Q: What does DFT (r2SCAN) give for the (110) surface of Co2PtNiAl2 [P4mm] (3.9 Å film)?
A: The D(E) averaged from about 0.2 eV below to about 0.2 eV above E_F is 0.521 states/eV per atom, the spin polarization near the Fermi level is -8.30 % and the largest atomic spin magnetic moment is 1.819 μB.

Task: estimate the PET-MAD-S 1.6 (machine-learned potential) result for a (10-11)-oriented α2-Ti3Al surface (t_film = 13.5 Å).
Answer: E_surf 2.40 J/m2

Task: estimate the DFT (PBEsol) result for a freestanding sheet of Nb2Pt2Se3STe4 (remark: doubtful).
Answer: vacuum work function 4.43 eV

Task: estimate the r²SCAN+D3(BJ)+SOC result for NbMo3S3Se5 [Cm, no. 8].
Answer: D(E) averaged from about 0.4 eV below to about 0.4 eV above E_F 0.309 states/eV per atom

Q: What does r²SCAN+SOC give for the neutral boron vacancy (site 3 of 4) in GaB4P5 [R3m, no. 160] (40-site supercell, all Δμ = 0 relative to the elemental phases) (remark: doubtful: it includes the strain energy of another functional's geometry)?
A: The defect formation energy is 3.53 eV.

Task: estimate the hybrid DFT (HSE06) result for RbPt2Se2S [C2/m].
Answer: electron effective mass m* 0.41 m_0

Q: What does DFT (r2SCAN) give for a substitutional osmium impurity at the iron site in TiFeO4 [I-4m2, no. 119] (site fraction 1/5) (remark: doubtful)?
A: The a is 3.781 angstrom, the c is 9.568 angstrom, the average distance from the dopant site to its 6 nearest neighbors is 1.906 angstrom and the per-atom volume change ΔV/V_0 is 3.598 %.

Q: What does PET-MAD-S 1.6 (machine-learned potential) give for Bi substituting for Ge in La4GeAs2 [I-42d] (1 in 4)?
A: The substitution energy E_sub is -0.05 eV.